wurtzite AlN (P63mc), Y on Al's site next to Y on Al's site, charge -1, spin 1/2, about Cs symmetry, nucleus: Al with 4 N at 1.86 to 1.94 Å, 3.08 Å from the atom with the most spin by DD-PBE0 on HSE06 geometries (remark: the sign means little, as η is near 1) → aluminum-27 nuclear quadrupole coupling eQV_zz/h -4.24 MHz
α-Al2O3 (R-3c), C on O's site next to interstitial Cu, charge +1, spin 1, about C1 symmetry, nucleus: Al with 5 O at 1.84 to 2.04 Å and 1 C at 2.02 Å, 2.02 Å from the atom with the most spin by DD-PBE0 on HSE06 geometries → aluminum-27 nuclear quadrupole coupling eQV_zz/h -9.62 MHz, net spin within the atom's Voronoi cell 0.021 electrons